DFT results

When Sr4Sb2O (I4mm) (-1.2% biaxial strain in the (001) plane) is calculated with DFT-r2SCAN, the a-axis length is 4.915 Å, the c is 17.55 Å, the density is 4.779 g/cm³, the avg. NN distance rNN is 2.871 Å, the shortest Sr–X distance (X in the first shell) is 2.466 Å and the d_max from Sr to its first coordination shell is 3.952 Å.
When HfNiP (P6̄m2) (-2.4% equibiaxial strain in (0001)) is calculated with DFT-r2SCAN, the a-axis length is 3.633 Å, the c is 3.663 Å, the density is 10.64 g/cm³, the avg. NN distance rNN is 2.326 Å, the shortest P–X distance (X in the first shell) is 2.097 Å and the d_max from P to its first coordination shell is 2.097 Å.
When Rb₂H₂S (I4/mmm) is calculated with DFT-HSE06, the a-axis length is 5.628 Å, the c is 7.540 Å, the density is 2.851 g/cm³ and the avg. NN distance rNN is 2.255 Å.
We ran DFT-HSE06 on LaZrBiO6 (P312) and found that its a-axis length is 5.520 Å, its c is 5.156 Å, its density is 6.531 g/cm³ and its avg. NN distance rNN is 2.133 Å.
We ran r2SCAN+D3(BJ) on F (R3̄m) (at 1.5 GPa) (remark: doubtful) and found that its a-axis length is 2.918 Å, its c is 10.25 Å, its density is 2.504 g/cm³, its avg. NN distance rNN is 1.399 Å, its shortest F–X distance (X in the first shell) is 1.399 Å and its d_max from F to its first coordination shell is 1.399 Å. When F2 (solid) at ambient pressure is measured, the density is 1.9 g/cm³.
We ran r2SCAN+rVV10 on WO₂Cl₂ (Pmc2₁) and found that its a-axis length is 7.979 Å, its lattice parameter b is 3.865 Å, its c is 7.625 Å, its density is 4.050 g/cm³ and its avg. NN distance rNN is 1.973 Å. When WO2Cl2 (phase not stated) is measured, the density is 4.67 g/cm³.
When CrGa₄ (Im3̄m) is calculated with DFT-r2SCAN, the a-axis length is 5.600 Å, the density is 6.256 g/cm³, the avg. NN distance rNN is 2.425 Å and the average distance from Ga to its 2 nearest neighbors is 2.425 Å. In the lab, it shows a = 5.64 Å (PtHg4 type).
When InVO₄-V (+0.75% equibiaxial strain in (100)) is calculated with DFT-r2SCAN, the a-axis length is 4.704 Å, the lattice parameter b is 5.674 Å, the c is 4.979 Å, the density is 5.746 g/cm³, the avg. NN distance rNN is 1.834 Å and the shortest In–X distance (X in the first shell) is 2.083 Å. Experiment gives unstrained InVO4 (phase not stated) a density of 4.61 g/cm³ (crystalline phase).
We ran DFT-r2SCAN on rock-salt HfC (Fm-3m) and found that its a-axis length is 4.640 Å, its density is 12.66 g/cm³, its avg. NN distance rNN is 2.320 Å, its shortest C–X distance (X in the first shell) is 2.320 Å and its d_max from C to its first coordination shell is 2.320 Å. When HfC (Fm-3m) is measured, a = 4.648 Å (B1) and the density is 12.7 g/cm³ (ceramic, 298 K).
When Te₂Se (R3m) (at 1 GPa) is calculated with r2SCAN+D3(BJ), the a-axis length is 4.034 Å, the c is 19.03 Å, the density is 6.207 g/cm³, the avg. NN distance rNN is 2.886 Å, the shortest Te–X distance (X in the first shell) is 2.834 Å and the d_max from Te to its first coordination shell is 2.991 Å.
We ran DFT-HSE06 on ordered Sc₀.₄In₀.₂Al₀.₄N (I4mm) and found that its a-axis length is 3.108 Å, its c is 21.73 Å, its density is 5.200 g/cm³ and its avg. NN distance rNN is 2.098 Å.
We ran DFT-r2SCAN on HfGaAl (Imma) and found that its a-axis length is 5.211 Å, its lattice parameter b is 5.231 Å, its c is 7.364 Å, its density is 9.107 g/cm³ and its avg. NN distance rNN is 2.748 Å.